{"compound": "wurtzite zinc(II) sulfide(11-20)", "space_group": "P6_3mc, #186", "system": "d_slab = 5.8 Å", "method": "MACE-MPA-0 (machine-learned potential)", "surface energy [J/m2]": 0.42}
{"compound": "NiSb2 (nickel diantimonide)", "space_group": "Pnnm, #58", "system": "(001) surface plane, d_slab = 11.7 Å", "method": "r2SCAN+rVV10", "remark": "doubtful: it includes the strain energy of another functional's geometry", "surface energy [J/m2]": 1.13}
{"compound": "FeSi-type cobalt monogermanide(001)", "system": "d_slab = 6.8 Å", "method": "PET-OMat-S (machine-learned potential)", "surface energy [J/m2]": 1.26}
{"compound": "zinc-blende InP", "space_group": "F-43m", "system": "(110) surface, 12.5 Å film", "method": "AM05", "remark": "doubtful: it includes the strain energy of another functional's geometry", "surface energy [J/m2]": 0.61, "measured": "surface energy 0.86 J/m² ((110) face, fracture surface energy)"}
{"compound": "Cu (copper)", "system": "(111) surface plane, d_slab = 22.7 Å", "method": "PBEsol+D3(BJ)", "remark": "doubtful: it includes the strain energy of another functional's geometry", "surface energy [J/m2]": 2.61, "measured": "Cu (Fm-3m): mean surface energy 1.73 J/m² (at high temperature, zero creep)"}
{"compound": "CuLaOSb(101)", "space_group": "P4/nmm, #129", "system": "d_slab = 7.6 Å", "method": "r²SCAN", "remark": "doubtful: it includes the strain energy of another functional's geometry", "surface energy [J/m2]": 0.74}
{"compound": "In3NiPd(11-20)", "space_group": "P3m1, #156", "system": "d_slab = 6.7 Å", "method": "GGA-PBE", "remark": "doubtful: it includes the strain energy of another functional's geometry", "surface energy [J/m2]": 0.89}
{"compound": "WC-type tantalum(IV) carbide(11-20)", "space_group": "P-6m2, #187", "system": "d_slab = 6.1 Å", "method": "MACE-MPA-0 (machine-learned potential)", "surface energy [J/m2]": 2.26, "measured": "TaC (phase not stated): mean surface energy 1.29 J/m² (1373 K)"}
{"compound": "Hf3S4", "space_group": "C2/m", "system": "(001) surface, 11.2 Å film", "method": "GGA-PBEsol", "surface energy [J/m2]": 0.54}
{"compound": "layered lithium cobaltate(11-20)", "system": "d_slab = 8.5 Å", "method": "r²SCAN", "remark": "doubtful: it includes the strain energy of another functional's geometry", "surface energy [J/m2]": 2.58}
{"compound": "Au (gold)", "system": "(311) surface plane, d_slab = 8.6 Å", "method": "GGA-PBE", "remark": "doubtful: it includes the strain energy of another functional's geometry", "surface energy [J/m2]": 0.91, "measured": "Au (Fm-3m): mean surface energy 1.35 J/m² (solid-vapor)"}
{"compound": "GeMoSi(010)", "space_group": "Cmmm, #65", "system": "d_slab = 12.1 Å", "method": "GGA-PBEsol", "remark": "doubtful: it includes the strain energy of another functional's geometry", "surface energy [J/m2]": 2.00}
{"compound": "Zr3NbC4", "space_group": "R-3m", "system": "(11-20) surface, 8.2 Å film", "method": "r²SCAN", "remark": "doubtful: it includes the strain energy of another functional's geometry", "surface energy [J/m2]": 3.31}
{"compound": "AsOYZn(100)", "space_group": "P4/nmm, #129", "system": "d_slab = 5.9 Å", "method": "DFT-LDA", "remark": "doubtful: it includes the strain energy of another functional's geometry", "surface energy [J/m2]": 1.35}
{"compound": "NbAs (niobium monoarsenide)", "space_group": "I4_1md, #109", "system": "(100) surface plane, d_slab = 5.2 Å", "method": "GGA-PBEsol", "surface energy [J/m2]": 2.58}
{"compound": "HfZrO4", "space_group": "Pmmn", "system": "(100) surface, 3.6 Å film", "method": "GGA-PBE", "remark": "doubtful: it includes the strain energy of another functional's geometry", "surface energy [J/m2]": 0.88}